the reaction CH3N(CH)CH* → CH3NCH* + CH* on Ir(111)
functional: RPBE//rev-vdW-DF2
activation barrier from the adsorbed reactant: 1.11 eV

H transfer from adsorbed cyclo[C(CH2CH3)CH2CH2CH2CH2] to the Si-terminated IrSi(011) surface (indexed with b < a < c) to form adsorbed cyclo[C(CH2CH3)CH2CH2CH2CH]
functional: RPBE//rev-vdW-DF2
activation barrier from the adsorbed reactant: 1.01 eV

reaction tmm* → CH2C(CH)CH2* + H* on Mo(111), tmm: trimethylenemethane
functional: optB88-vdW//rev-vdW-DF2
remark: the same calculation in rev-vdW-DF2 missed its lab check
activation barrier from the adsorbed reactant: 0.95 eV

reaction Ti(N(CH3)2)(NH3)(Cp)* → Ti(NH3)(Cp)* + N(CH3)2* on N/Ti-terminated TiN(100)
functional: RPBE//rev-vdW-DF2
remark: a lower path, on which other bonds change too, may exist
activation barrier from the adsorbed reactant: 1.28 eV

the reaction Ru(tmm)(CO)2* → Ru(tmm)(CO)* + CO* on Ru(10-11), tmm: trimethylenemethane
functional: rev-vdW-DF2
remark: this method missed its lab check
activation barrier from the adsorbed reactant: 0.36 eV

CH3CH2CH2_ads → CH3CHCH2_ads + H_ads on aluminum-terminated RuAl(100)
functional: r2SCAN+rVV10//rev-vdW-DF2
remark: the same calculation in rev-vdW-DF2 missed its lab check
activation barrier from the adsorbed reactant: 1.13 eV

reaction Rh(acac)* → Rh(CH3C(O)CHC(CH2)O)* + H* on Rh(211), acac: acetylacetonate
functional: r2SCAN+rVV10//rev-vdW-DF2
remark: the same calculation in rev-vdW-DF2 missed its lab check; the slab's lower magnetic state isn't used
activation barrier from the adsorbed reactant: 0.42 eV

reaction ScCp2* → Sc(cyclo[CCHCHCHCH])(Cp)* + H* on Al/Sc-terminated Al3Sc(111)
functional: RPBE//rev-vdW-DF2
activation barrier from the adsorbed reactant: 0.93 eV

the reaction COH* → OH* + C* on Si/Ti-terminated C54-TiSi2(131) (axes a < b < c)
functional: optB88-vdW//rev-vdW-DF2
remark: the same calculation in rev-vdW-DF2 missed its lab check; the surface itself rearranges
activation barrier from the adsorbed reactant: 0.23 eV

reaction HF* → F* + H* on Mo/N-terminated β-Mo2N(001)
functional: RPBE//rev-vdW-DF2
activation barrier from the adsorbed reactant: 0.14 eV
energy of the transition state relative to the gas-phase reactant: -0.02 eV

H abstraction from adsorbed cyclo[CH2CH2CH2CH2CH2CH2CH2CH] giving adsorbed cyclo[CH2CH2CH2CH2CH2CH2CHCH] and adsorbed H on Al-terminated θ-CuAl2(001)
functional: r2SCAN+rVV10//rev-vdW-DF2
remark: the same calculation in rev-vdW-DF2 missed its lab check
activation barrier from the adsorbed reactant: 1.12 eV

dissociation of adsorbed CHOH into adsorbed COH and adsorbed H on the Ru/Si-terminated (110) surface of CsCl-type RuSi
functional: r2SCAN+rVV10//rev-vdW-DF2
remark: the same calculation in rev-vdW-DF2 missed its lab check
activation barrier from the adsorbed reactant: 0.62 eV

the reaction AlH3Cl* → AlH3* + Cl* on Al-terminated Al3Ta(110)
functional: RPBE//rev-vdW-DF2
activation barrier from the adsorbed reactant: 0.12 eV

the reaction RhHCl2* → RhCl2* + H* on Al/Rh-terminated RhAl(110)
functional: rev-vdW-DF2
remark: this method missed its lab check
activation barrier from the adsorbed reactant: 0.28 eV

splitting of surface-bound Si3H8 into surface-bound SiH3SiH2SiH2 and one hydrogen adatom on the nickel/silicon-terminated (010) face of NiSi (b the shortest axis, c the longest)
functional: optB88-vdW//rev-vdW-DF2
remark: the same calculation in rev-vdW-DF2 missed its lab check; an adsorbate has partly split; the barrier may be too low, as DFT didn't follow the whole path
activation barrier from the adsorbed reactant: 0.29 eV

CH2NH* → CH2N* + H* on the Mo/Si-terminated (110) surface of tetragonal MoSi2
functional: rev-vdW-DF2
remark: this method missed its lab check
activation barrier from the adsorbed reactant: 1.46 eV
energy of the transition state relative to the gas-phase reactant: -0.71 eV